Calculated properties

DFT-PBEsol gives WS2 (space group P42/mnm) a lattice constant a of 5.836 Å, a lattice constant c of 3.172 Å, a density of 7.624 g/cm³, a mean distance to the nearest neighbour of 2.356 Å and a shortest distance from W to another atom of 2.356 Å. In the lab, WS2 (hexagonal, P63/mmc) shows a density of 7.5 g/cm³ (298 K).
DFT (LDA) predicts that Cu (space group #139) has a lattice constant a of 2.882 Å, a lattice constant c of 2.649 Å, a density of 9.591 g/cm³ and a mean distance to the nearest neighbour of 2.431 Å. In experiments on Cu (fcc, Fm-3m), the density is 8.9 g/cm³ (298 K).
DFT-PBEsol gives Cr₃Zr₄N₇ (space group #12) a lattice constant a of 9.681 Å, a lattice constant b of 4.443 Å, a lattice constant c of 6.977 Å, a density of 6.927 g/cm³, a mean distance to the nearest neighbour of 2.119 Å and a β of the conventional cell of 98.57 °.
DFT-PBE gives TiHfGe₂ (space group #65) a lattice constant a of 3.841 Å, a lattice constant b of 4.862 Å, a lattice constant c of 7.567 Å, a density of 8.734 g/cm³, a mean distance to the nearest neighbour of 2.665 Å and a shortest distance from Hf to its first shell of neighbours of 2.760 Å.
r2SCAN+D3(BJ) gives In₄SeS₃ (space group #1) (+1.5% biaxial strain in the (001) plane) a lattice constant a of 6.137 Å, a lattice constant b of 6.146 Å, a lattice constant c of 6.094 Å, a density of 5.226 g/cm³, a mean distance to the nearest neighbour of 2.568 Å and a shortest distance from Se to its first shell of neighbours of 2.658 Å.
DFT-PBE predicts that Zn₃HgS₄ (space group #156) (+1.5% biaxial strain in the (0001) plane) has a lattice constant a of 3.988 Å, a lattice constant c of 12.89 Å, a density of 4.910 g/cm³, a mean distance to the nearest neighbour of 2.388 Å, a shortest distance from S to its first shell of neighbours of 2.352 Å and a longest distance from S to its first shell of neighbours of 2.557 Å.
DFT-PBE predicts that Al₉CoLi₃Si₅ (space group #189) has a lattice constant a of 6.567 Å and a lattice constant c of 7.771 Å.
DFT-PBEsol gives Pt₂SbAs (space group #187) (+1% biaxial strain in the (0001) plane) a lattice constant a of 4.074 Å, a lattice constant c of 5.398 Å, a density of 12.56 g/cm³, a mean distance to the nearest neighbour of 2.678 Å, a shortest distance from As to its first shell of neighbours of 2.698 Å and a longest distance from As to its first shell of neighbours of 2.698 Å.
DFT-PBEsol predicts that SnGe (space group F-43m) has a lattice constant a of 6.109 Å, a density of 5.575 g/cm³ and a mean distance to the nearest neighbour of 2.645 Å.
DFT (LDA) gives AgIn (space group P4/mmm) (+2.4% biaxial strain in the (001) plane) a lattice constant a of 3.113 Å, a lattice constant c of 4.008 Å, a density of 9.521 g/cm³, a mean distance to the nearest neighbour of 2.977 Å, a shortest distance from In to its first shell of neighbours of 2.977 Å and a longest distance from In to its first shell of neighbours of 3.113 Å.
DFT (LDA) gives NiFe₂Mn (space group #123) (+1% uniaxial strain along [001]) (remark: doubtful) a lattice constant a of 2.400 Å, a lattice constant c of 6.964 Å, a density of 9.329 g/cm³, a mean distance to the nearest neighbour of 2.400 Å, a shortest distance from Mn to its first shell of neighbours of 2.400 Å and a longest distance from Mn to its first shell of neighbours of 2.405 Å.
DFT-PBEsol gives marcasite-type CoSb₂ a lattice constant a of 5.546 Å, a lattice constant b of 6.329 Å, a lattice constant c of 3.346 Å, a density of 8.552 g/cm³, a mean distance to the nearest neighbour of 2.516 Å and a shortest distance from Co to its first shell of neighbours of 2.516 Å. As measured, CoSb2 (P21/c) has a density of 8.34 g/cm³ (300 K).